harmonic transition-state theory on RPBE//rev-vdW-DF2 predicts that the reaction Ir(EtCp)(cod)* → Ir(cyclo[CH2CH2CHCHCH2CHCHCH])(EtCp)* + H* on Ir(100) (cod: 1,5-cyclooctadiene) (remark: the reactant is unbound in this method, so this means little) has a log10 of the forward rate constant in s⁻¹ at 200 °C of 6.3, a log10 of the forward rate constant in s⁻¹ at 300 °C of 7.4 and a log10 of the forward rate constant in s⁻¹ at 400 °C of 8.2. harmonic transition-state theory on RPBE//rev-vdW-DF2 gives the reaction HI* → H* + I* on Ru(0001) precovered with 6.9 CH3 per nm² (1.02 nm² cell) (remark: the saddle has no imaginary mode on a rigid slab; the saddle is mainly another motion than the bond's breaking) a log10 of the forward rate constant in s⁻¹ at 200 °C of 3.6, a log10 of the forward rate constant in s⁻¹ at 300 °C of 4.9, a log10 of the forward rate constant in s⁻¹ at 400 °C of 5.9 and a log10 kb (s⁻¹ per site, unit coverages) at 300 °C of -6.5. harmonic transition-state theory on RPBE//rev-vdW-DF2 predicts that the reaction Cu(hfac)(vtms)* → Cu(hfac)* + vtms* on Al-terminated θ-CuAl2(001) precovered with 13.7 H per nm² (1.83 nm² cell, hfac: hexafluoroacetylacetonate, vtms: vinyltrimethylsilane, SiC5H12) (remark: the surface itself rearranges; the layer rearranges into a higher form than its reference, and a lower one may exist; it may split as it lands; the barrier may be far too high, as the path may not begin at the reactant's lowest pose; the saddle has no imaginary mode on a rigid slab; may include a further rebuilding of the surface; may be too fast, as any rise to the separated fragments isn't counted; further bonds break past the saddle) has a log10 of the forward rate constant in s⁻¹ at 200 °C of -7.5, a log10 of the forward rate constant in s⁻¹ at 300 °C of -4.0 and a log10 of the forward rate constant in s⁻¹ at 400 °C of -1.5. harmonic transition-state theory on optB88-vdW//rev-vdW-DF2 predicts that N2O* dissociation to N2* + O* on Cl/Rh(111) with 6.0 Cl atoms/nm² (slab area 1.01 × 10⁻¹⁴ cm² per cell) (remark: the same calculation in rev-vdW-DF2 missed its lab check on clean surfaces' barriers) has a log10 of the forward rate constant in s⁻¹ at 200 °C of 8.1, a log10 of the forward rate constant in s⁻¹ at 300 °C of 8.7, a log10 of the forward rate constant in s⁻¹ at 400 °C of 9.2, a log10 kb (s⁻¹ per site, unit coverages) at 300 °C of -9.6 and a base-10 logarithm of the reaction probability per incident gas molecule at 300 °C, if not blocked by the layer of -1.9. harmonic transition-state theory on optB88-vdW//rev-vdW-DF2 gives the reaction of adsorbed MoOCl4 with adsorbed Al to give adsorbed MoOCl3 and adsorbed AlCl on Mo(321) pre-covered with 5.4 Al atoms per nm² (slab area 1.11 × 10⁻¹⁴ cm² per cell) (remark: the same calculation in rev-vdW-DF2 missed its lab check on clean surfaces' barriers; an adsorbed state may be short-lived; it may split as it lands; only an estimate, as no saddle converged; may be too fast, as any rise to the separated fragments isn't counted) a log10 of the site-normalized forward rate constant in s⁻¹ at unit coverages, 200 °C of 8.2, a log10 of the site-normalized forward rate constant in s⁻¹ at unit coverages, 300 °C of 9.0 and a log10 of the site-normalized forward rate constant in s⁻¹ at unit coverages, 400 °C of 9.6.